Simulation summary

When ordered Mg₀.₂₅Zn₀.₇₅O in P3m1, no. 156 is calculated with hybrid DFT (HSE06), the κph(300 K) along a from HSE06 Boltzmann transport calculations is 44.59 W/m-K, the HSE06 phonon thermal conductivity in the b direction at 300 K from Boltzmann transport theory is 44.59 W/m-K, the phonon thermal conductivity along c at 300 K from Boltzmann transport calculations with the HSE06 hybrid functional is 29.90 W/m-K, the mean free path above which phonons carry half of the heat at 300 K (Boltzmann transport, HSE06) is 158.4 nm, the isotopically pure mean κL at 300 K (HSE06, BTE) is 42.92 W/m-K and the relative contribution of four-phonon processes to the scattering of heat-carrying modes at 300 K, from the Boltzmann transport equation with HSE06 is 7.3 %.